DFT results

With r2SCAN+rVV10, we obtain for Fe3TaSe5 [P3m1] a calculated electronic band gap of 0.00 eV.
With HSE06, we obtain for Sr7Sc6ZrO18 [R-3] a calculated smallest direct gap of 4.96 eV.